First-principles data

formula; system; theory; remark; result
monolayer GaS on Zr(0001); -; r²SCAN+rVV10 with HSE06 band edges; "the sheet didn't stay whole; this method failed a lab check: a barrier's change between two contacts, against spectra"; "electron Schottky barrier 1.517 eV; hole Schottky barrier 1.757 eV"
Cu(001)/HfO2(−111) (baddeleyite structure); -; r²SCAN+rVV10 with HSE06 band edges; -; electron Schottky barrier 1.94 eV
PdCoO2/c-BN(110) Schottky junction; -; r²SCAN with HSE06 band edges; this method failed its lab check; "electron Schottky barrier 4.58 eV; hole Schottky barrier 1.20 eV"
TaAs(001) (I4_1md)/SnO2(100) (P4_2/mnm) stack; -; r²SCAN+rVV10 with HSE06 band edges; this method failed a lab check: a barrier's change between two metals on one substrate; "electron Schottky barrier -0.46 eV; hole Schottky barrier 3.32 eV"
Tl(0001)/LaAlO3(10−10) (rhombohedral perovskite type); -; r²SCAN+rVV10 with HSE06 band edges; -; electron Schottky barrier 1.44 eV
TaIr/diamond(001) Schottky junction; -; r²SCAN with HSE06 band edges; this method failed its lab check; "electron Schottky barrier 4.10 eV; hole Schottky barrier 1.19 eV"
arsenic replacing silicon at the interface between Sc3Si5(11-20) and Si(001); 1.12×10¹⁴ atoms/cm²; r2SCAN meta-GGA; "an idealized interface; this method failed its lab check"; "n-type Schottky barrier height 0.10 eV; p-type Schottky barrier height 0.67 eV"
bismuth replacing silicon at the interface of C54 TiSi2(010) on Si(001); 1.35×10¹⁴ atoms/cm²; HSE06 hybrid DFT; "an idealized interface; the same calculation in r2SCAN failed its lab check"; "n-type Schottky barrier height 0.28 eV; p-type Schottky barrier height 0.87 eV"
Nb3Pt(110) (Pm-3n)/ZnS(110) (F-43m) stack; -; r²SCAN+rVV10 with HSE06 band edges; this method failed a lab check: a barrier's change between two metals on one substrate; "electron Schottky barrier 1.39 eV; hole Schottky barrier 2.01 eV"
Y2BiO2(001) (I4/mmm)/Ag2ZnSiS4(010) (Pc) stack; -; r²SCAN+rVV10 with HSE06 band edges; this method failed a lab check: a barrier's change between two metals on one substrate; "electron Schottky barrier 0.25 eV; hole Schottky barrier 2.73 eV"
YIn3/In2AsP(001) Schottky junction; -; r²SCAN with HSE06 band edges; this method failed its lab check; "electron Schottky barrier -0.39 eV; hole Schottky barrier 1.14 eV"
Ni(001)/ThO2(110) (fluorite type); -; r²SCAN+rVV10 with HSE06 band edges; -; electron Schottky barrier 3.20 eV
TiAl(101)/LiTaO3(11−20) (lithium niobate type); -; r²SCAN+rVV10 with HSE06 band edges; -; electron Schottky barrier 1.04 eV
Nb(100)/1L-α-In2Se3 (octahedral In down) contact; -; r²SCAN+rVV10 with HSE06 band edges; "the sheet didn't stay whole; this method failed a lab check: a barrier's change between two contacts, against spectra"; "electron Schottky barrier 0.131 eV; hole Schottky barrier 1.407 eV"
Cu3Au(111)/LaAlO3(11−20) (rhombohedral perovskite type); -; r²SCAN+rVV10 with HSE06 band edges; -; electron Schottky barrier 1.76 eV
monolayer MoSSe (S side down) on TiN(100); -; r²SCAN+rVV10 with HSE06 band edges; this method failed a lab check: a barrier's change between two contacts, against spectra; "electron Schottky barrier 0.135 eV; hole Schottky barrier 1.812 eV"